First-principles data

According to rev-vdW-DF2, N at a subsurface interstitial site of Sc-terminated ScSi(010) (axes c < a < b, 1.7 N atoms/nm², most stable site 2.15 to 4.3 Å deep) (remark: run without spin, though it may be magnetic) has a height of the nitrogen atom over the uppermost atoms of the pristine surface of -3.21 Å, a shortest N–Si distance of 1.93 Å, a shortest N–Sc distance of 2.12 Å and a Bader charge on N of -1.83 e.